First-principles data

formula  space group  system  method  remark  ΔEf [eV]
Ru2Co3NiAl6  Pmmm  neutral Ni-on-Al antisite (next to 6 Al, 4 Co, 2 Ni and 2 Ru), 24-atom cell, from the pure elements  MACE-MPA-0 (machine-learned potential)  -  1.76
TiAg2Al9  No. 123  neutral missing Ag atom (v_Ag), relative to the pure elements, supercell of 48 atoms  PET-OMAD-S (machine-learned potential)  -  0.33
Hf2S3Se  -  neutral missing Se atom (v_Se) (site 2 of 2) in a sheet, relative to the pure elements, supercell of 36 atoms  PBEsol  doubtful  2.88
TaW3S4Se4  No. 44  neutral Ta self-interstitial (Ta_i), relative to the pure elements, supercell of 24 atoms  PET-OMat-S (machine-learned potential)  doubtful: it includes the strain energy of another functional's geometry  1.25